Compound  Symmetry  Case  Functional  Remark  Result
hexagonal FePdS₂  P6̄m2  under uniaxial strain of -3% in the [0001] direction, other dimensions fixed  GGA-PBEsol  -  electronic density of states near the Fermi level (within about 0.2 eV) 0.806 states/eV per atom; average Fermi velocity 2.996 10⁵ m/s; largest local spin magnetic moment μ_spin 0.001 Bohr magnetons; E(ε) − E(0) 16.66 meV atom⁻¹; uniaxial normal stress (compression negative) -13.12 GPa
I-copper tungsten sulfide  -  -  r²SCAN+rVV10  -  shear modulus (VRH average) 21.57 GPa; VRH Young's modulus 52.88 GPa; c11 122.0 GPa; c12 14.39 GPa; c13 12.70 GPa
orthorhombic BaGa₄O₇  Pmn2₁  +1% biaxial (001) strain at constant perpendicular cell length  r²SCAN-L  -  theoretical Eg^dir 3.120 eV
tetragonal KNaMnH₆  P4₂/mmc  -  HSE06+SOC  doubtful: it includes the strain energy of another functional's geometry  total energy with respect to the F4̄3m-ordered phase 0.643 meV atom⁻¹